DFT results

At the r2SCAN level, a magnesium atom occupying a silver lattice site (next to 6 Ag and 6 Pd) in tetragonal Pd4Ag5 in I4/mmm, No. 139 (1 out of 15) (remark: doubtful) shows a ΔE_sub of -1.4 eV.
According to r2SCAN, a thallium atom occupying an aluminum lattice site in V-phase Sc2AlSi2 (1 out of 6) has a ΔE_sub of 1.4 eV.
At the optB88-vdW level, Pt substituting for Ta in L12 TaRh3 in Pm-3m (1 in 8) (remark: doubtful: it includes the strain energy of another functional's geometry) shows a ΔE_sub of 2.9 eV.
According to r2SCAN+SOC, a rhodium atom occupying a silicon lattice site in fluorite-type CoSi2 in Fm-3m, No. 225 (1 out of 16) has a ΔE_sub of 0.7 eV.
According to PBEsol, a silver atom occupying an iridium lattice site in trigonal Zr3IrRhAuZn3 in P3, No. 143 (1 out of 6) has a ΔE_sub of 1.5 eV.
According to LDA, an aluminum atom occupying a magnesium lattice site (site 3 of 3) in monoclinic Mg3Cd3S5Se in Pm, No. 6 (1 out of 6) (remark: doubtful: it includes the strain energy of another functional's geometry) has a ΔE_sub of 2.0 eV.
According to r2SCAN+rVV10, a cobalt atom occupying a silicon lattice site in orthorhombic BeSiN2 in Pna2_1, No. 33 (1 out of 8) (remark: doubtful: the cell isn't fully relaxed) has a ΔE_sub of 6.2 eV.
According to PBEsol, Sn substituting for Fe in L10 NiFe in P4/mmm (1 in 16) has a ΔE_sub of 0.1 eV.
According to PET-OMat-S (machine-learned potential), Sb substituting for Si (5-fold site) in BaPdSi3 in I4mm (1 in 15) has a ΔE_sub of -0.1 eV.
According to PBEsol, a tantalum atom occupying a germanium lattice site in hexagonal Sc5Ge3 in P6_3/mcm, No. 193 (1 out of 12) has a ΔE_sub of 3.9 eV.
According to PET-OMat-S (machine-learned potential), Sr substituting for W in W2B in I4/mcm (1 in 16) has a ΔE_sub of 5.6 eV.
According to HSE06, a carbon atom occupying an oxygen lattice site (site 1 of 2) in orthorhombic LaGaO3 (1 out of 24) has a ΔE_sub of 8.3 eV.
At the HSE06 level, a polonium atom occupying a sulfur lattice site in orthorhombic Mg2OS in Pmmn, No. 59 (1 out of 8) shows a ΔE_sub of 2.9 eV.
At the PBEsol level, Zn substituting for Ni (site 4 of 4) in RhCoNi4Al6 in Pmm2 (1 in 8) shows a ΔE_sub of 1.5 eV.
At the PBEsol level, a titanium atom occupying a zirconium lattice site (9-fold site) in orthorhombic Zr3Ga5 in Cmcm, No. 63 (1 out of 12) shows a ΔE_sub of 0.4 eV.
At the r2SCAN level, Sb substituting for Cu in Cu3Sn in P63/mmc (1 in 18) (remark: doubtful) shows a ΔE_sub of 1.9 eV.
At the HSE06 level, a bismuth atom occupying a calcium lattice site in orthorhombic CaSnO3 in Pnma, No. 62 (1 out of 8) (remark: doubtful: it includes the strain energy of another functional's geometry) shows a ΔE_sub of 6.5 eV.
At the PBEsol level, Zn substituting for Si in MgNi2Si2 in I4/mmm (1 in 10) shows a ΔE_sub of 1.1 eV.
According to HSE06, a vanadium atom occupying an aluminum lattice site (site 2 of 2) in D022 NbAl3 in I4/mmm, No. 139 (1 out of 27) (remark: doubtful: it includes the strain energy of another functional's geometry) has a ΔE_sub of 1.2 eV.
According to PET-OMAD-S (machine-learned potential), Li substituting for Cr (14-fold site) in Cr in Pm-3n (1 in 32) has a ΔE_sub of 2.0 eV.
According to BEEF-vdW, In substituting for Mg in MgRhPdZn in F-43m (1 in 8) (remark: doubtful) has a ΔE_sub of 0.3 eV.
According to r2SCAN+SOC, La substituting for Sr (site 1 of 2) in Sr2CuO2ClBr in I4mm (1 in 10) has a ΔE_sub of -1.7 eV.
At the r2SCAN level, a phosphorus atom occupying a germanium lattice site (site 7 of 7) in monoclinic ordered Ge0.875Si0.125 in Pm, No. 6 (1 out of 28) shows a ΔE_sub of 0.5 eV.
At the HSE06 level, a zinc atom occupying a gallium lattice site in trigonal Sc2Ir3Ga in P-3m1, No. 164 (1 out of 6) shows a ΔE_sub of 0.7 eV.